crystal & symmetry & functional & result \\
\hline
tetragonal In₂Cu₄Sr & I4/mcm, tetragonal & r²SCAN & average Bader volume of Sr 19.9 Å3; average Bader volume of Cu 15.9 Å3; average Bader volume of In 23.2 Å3 \\
tetragonal RuNi₁₂Fe₃ & P4/mmm, tetragonal & r²SCAN & average Bader volume of Fe 10.2 Å3; average Bader volume of Ni 11.0 Å3; average Bader volume of Ru 14.1 Å3 \\